Formula & Space group & Functional & Remark & Residual resistivity increase per atomic percent of excess Pd in the dilute limit, with Pd self-interstitials accommodating the off-stoichiometry [μΩ·cm] \\
\hline
hexagonal palladium silicide (Pd$_2$Si) & P$\bar{6}$2m & r2SCAN + defect scattering theory & not checked against measurements; this defect holds the excess only below a site fraction of about 3e-04 at 400 °C; the crystal distorts easily, so it may depend on the cell; a host atom left its site as it relaxed; may depend on the cell's size; another form has nearly the same energy & 146 \\